Task: estimate the CCSD(T)//ωB97X-D3(BJ) result for the Sr(OH)⁺ + OH + 2e⁻ channel in electron ionization of gas-phase Sr(OH)2 (remark: not checked against measurements).
Answer: thermochemical threshold energy at 0 K 9.58 eV

Task: estimate the CCSD(T)//ωB97X-D3(BJ) result for the gas-phase dissociative electron attachment e⁻ + HfHCl3 → HfCl3 + H⁻ (remark: not checked against measurements).
Answer: thermochemical threshold energy at 0 K 2.53 eV

Task: estimate the ωB97M-V//ωB97X-D3(BJ) result for dissociative electron ionisation of an isolated C4H2 molecule into CHCCC⁺, atomic hydrogen and 2 outgoing electrons (parent molecule: butadiyne) (remark: unsure, as CCSD(T) disagrees).
Answer: thermochemical threshold energy at 0 K 15.43 eV

Q: What does CCSD(T)//ωB97X-D3(BJ) give for the gas-phase dissociative electron attachment e⁻ + GeMe2(OMe) → GeMe(OMe)⁻ + CH3 (remark: not checked against measurements)?
A: The thermochemical threshold energy at 0 K is 1.15 eV.

Q: What does PBE0-D3(BJ)//ωB97X-D3(BJ) give for the gas-phase dissociative electron attachment e⁻ + GeMeI → GeI⁻ + CH3 (remark: not checked against measurements)?
A: The thermochemical threshold energy at 0 K is 1.04 eV.

Task: estimate the PBE0-D3(BJ)//ωB97X-D3(BJ) result for the gas-phase electron-impact dissociative ionization Ni(PF3)2 + e⁻ → PF3⁺ + Ni(PF3) + 2e⁻ (remark: not checked against measurements).
Answer: thermochemical threshold energy at 0 K 12.87 eV

Q: What does PBE0-D3(BJ)//ωB97X-D3(BJ) give for dissociative electron ionisation of an isolated LaBr2 molecule into LaBr⁺, atomic bromine and 2 outgoing electrons (remark: not checked against measurements)?
A: The thermochemical threshold energy at 0 K is 10.23 eV.

Q: What does B2GP-PLYP-D3(BJ)//ωB97X-D3(BJ) give for the gas-phase dissociative electron attachment e⁻ + BiMe3 → BiMe2⁻ + CH3 (remark: not checked against measurements)?
A: The thermochemical threshold energy at 0 K is 1.26 eV.

Task: estimate the CCSD(T)//ωB97X-D3(BJ) result for the BaH⁻ + H dissociation channel of electron attachment to an isolated BaH2 molecule (remark: not checked against measurements).
Answer: thermochemical threshold energy at 0 K 1.55 eV

Task: estimate the ωB97M-V//ωB97X-D3(BJ) result for the gas-phase dissociative electron attachment e⁻ + Zr(NH2)3(NMe2) → Zr(NH2)3 + NMe2⁻ (remark: not checked against measurements).
Answer: thermochemical threshold energy at 0 K 3.26 eV

Q: What does ωB97M-V//ωB97X-D3(BJ) give for the ReOF3 + F⁻ channel of DEA to gaseous ReOF4 (remark: not checked against measurements)?
A: The thermochemical threshold energy at 0 K is 1.29 eV.

Q: What does B2GP-PLYP-D3(BJ)//ωB97X-D3(BJ) give for the fragmentation of gaseous Ir(PH3) into Ir⁻ and PH3 upon electron attachment (remark: not checked against measurements)?
A: The thermochemical threshold energy at 0 K is 0.82 eV.

Task: estimate the ωB97M-V//ωB97X-D3(BJ) result for the gas-phase dissociative ionization e⁻ + Si(SiH3)Cl → SiCl + SiH3⁺ + 2 e⁻ (remark: not checked against measurements).
Answer: thermochemical threshold energy at 0 K 10.45 eV

Q: What does r2SCAN-D4//ωB97X-D3(BJ) give for the gas-phase dissociative electron attachment e⁻ + Me2NNH2 → NMe2⁻ + NH2 (parent molecule: 1,1-dimethylhydrazine) (remark: not checked against measurements)?
A: The thermochemical threshold energy at 0 K is 1.84 eV.

Q: What does ωB97M-V//ωB97X-D3(BJ) give for dissociative electron ionisation of an isolated SbCl2Br molecule into SbClBr⁺, atomic chlorine and 2 outgoing electrons (remark: not checked against measurements)?
A: The thermochemical threshold energy at 0 K is 11.54 eV.

Q: What does PBE0-D3(BJ)//ωB97X-D3(BJ) give for the gas-phase ion-pair formation e⁻ + GaMe2(CH2Ph) → GaMe(CH2Ph)⁺ + CH3⁻ + e⁻ (remark: not checked against measurements)?
A: The thermochemical threshold energy at 0 K is 8.94 eV.

Task: estimate the B2GP-PLYP-D3(BJ)//ωB97X-D3(BJ) result for the gas-phase ion-pair formation e⁻ + Mn(MeCp) → Mn⁺ + MeCp⁻ + e⁻ (remark: not checked against measurements).
Answer: thermochemical threshold energy at 0 K 7.96 eV

Task: estimate the ωB97M-V//ωB97X-D3(BJ) result for the gas-phase dissociative ionization e⁻ + Se(vinyl) → Se + C2H3⁺ + 2 e⁻ (remark: not checked against measurements).
Answer: thermochemical threshold energy at 0 K 11.65 eV

Task: estimate the PBE0-D3(BJ)//ωB97X-D3(BJ) result for the gas-phase dissociative ionization e⁻ + WOBr4 → WBr4 + O⁺ + 2 e⁻ (remark: not checked against measurements).
Answer: thermochemical threshold energy at 0 K 19.58 eV

Q: What does r2SCAN-D4//ωB97X-D3(BJ) give for the gas-phase electron-impact dissociative ionization Si(NCO)3 + e⁻ → NCO⁺ + Si(NCO)2 + 2e⁻ (remark: not checked against measurements)?
A: The thermochemical threshold energy at 0 K is 15.19 eV.

Q: What does r2SCAN-D4//ωB97X-D3(BJ) give for dissociative electron ionisation of an isolated AuF2 molecule into AuF⁺, atomic fluorine and 2 outgoing electrons (remark: not checked against measurements)?
A: The thermochemical threshold energy at 0 K is 14.50 eV.

Task: estimate the r2SCAN-D4//ωB97X-D3(BJ) result for the gas-phase electron-impact dissociative ionization Ni(C2H4)(CO)2 + e⁻ → C2H4⁺ + Ni(CO)2 + 2e⁻ (remark: not checked against measurements).
Answer: thermochemical threshold energy at 0 K 11.81 eV

Task: estimate the B2GP-PLYP-D3(BJ)//ωB97X-D3(BJ) result for the gas-phase dissociative electron attachment e⁻ + SiMe2(OH) → SiMe2 + OH⁻ (remark: not checked against measurements).
Answer: thermochemical threshold energy at 0 K 2.61 eV

Task: estimate the r2SCAN-D4//ωB97X-D3(BJ) result for the gas-phase dissociative ionization e⁻ + Mo(CO)5(CNMe) → Mo(CO)4(CNMe)⁺ + CO + 2 e⁻ (CNMe: methyl isocyanide) (remark: not checked against measurements).
Answer: thermochemical threshold energy at 0 K 9.35 eV